PBE0-D3(BJ)//ωB97X-D3(BJ) run on the reactant complex of the gas-phase ligand exchange Si(CH3)3(N(CH3)2) + AlH3 → SiH(CH3)2(N(CH3)2) + AlH2(CH3), singlet (remark: not checked against measurements) finished: enthalpy at 298 K relative to the separated reactants = -126.2 kJ/mol
r²SCAN run on Si in Fd-3m, uniaxial strain ⊥ (110), zero transverse strain finished: true tensile stress (at 1.2% tensile strain) = 2.31 GPa, true tensile stress (at 3% tensile strain) = 5.49 GPa, true tensile stress (at 6% tensile strain) = 10.2 GPa, true tensile stress (at 9% tensile strain) = 14.1 GPa, true tensile stress (at 12% tensile strain) = 17.2 GPa, true tensile stress (at 15% tensile strain) = 19.6 GPa
r²SCAN + transition-state theory run on a-Ga-Zn-O (Ga:Zn = 2:1) containing an H_i defect, realization no. 4 of the 168-atom cell (remark: a learned potential made the glass; the activation energy is too high, to judge by measurements) finished: log10 of the defect's diffusivity in cm²/s (charge +1, at 100 °C) = -18.9, log10 of the defect's diffusivity in cm²/s (charge +1, at 200 °C) = -15.0, log10 of the defect's diffusivity in cm²/s (charge +1, at 300 °C) = -12.5, log10 of the defect's diffusivity in cm²/s (charge +1, at 400 °C) = -10.7
scalar-relativistic MP2 run on isolated B⁰–Ga⁰ atom pair, lowest-energy state found, with respect to the isolated atoms (remark: not checked against measurements) finished: interaction energy (0.8 Å apart) = 67.26 eV, interaction energy (0.9 Å apart) = 43.16 eV, interaction energy (1 Å apart) = 28.24 eV, interaction energy (1.1 Å apart) = 18.49 eV, interaction energy (1.2 Å apart) = 11.62 eV, interaction energy (1.3 Å apart) = 7.185 eV
ωB97M-V//r²SCAN+rVV10 run on H2S adsorbed at the bare (10-10) face of β-Si3N4, coverage 0.76 × 10¹⁴ cm⁻², molecular state (remark: not checked against measurements) finished: adsorption energy (negative if bound) = -1.11 eV
r²SCAN+rVV10 run on initially clean rutile TiO2(110) with 2.6 O atoms per nm² each replaced by 2 Br atoms, 1.15 nm² supercell (remark: a rebuilt layer, which a real surface needn't reach; sensitive to the slab's thickness) finished: number of broken back bonds in the cell = 1
r²SCAN-D4//ωB97X-D3(BJ) run on gas-phase formation of ZnClI and HCl from ZnCl2 and HI by protonolysis finished: reaction enthalpy at 298 K = -22.5 kJ/mol
r²SCAN-D4//rev-vdW-DF2 run on solid Ir(C5Me5)(cod), molecular crystal, space group P21/c, 4 formula units per primitive cell, hypothetical packing copied from the Co analogue (remark: the same calculation in rev-vdW-DF2 missed its lab check on differences between like compounds) finished: static sublimation energy (no vibrations) = 102.6 kJ/mol, sublimation enthalpy at 298 K (estimated as the static energy minus 2RT) = 97.6 kJ/mol, D4 dispersion part of the static sublimation energy = 71.9 kJ/mol